Task: estimate the hybrid DFT (HSE06) result for a freestanding sheet of TiHgO2Cl2.
Answer: calculated band gap 3.20 eV

Q: What does DFT (PBEsol) give for beta-Sn (space group I41/amd)?
A: The density of states within about 0.2 eV of the Fermi level is 0.458 states/eV per atom and the mean Fermi velocity is 12.91 10⁵ m/s.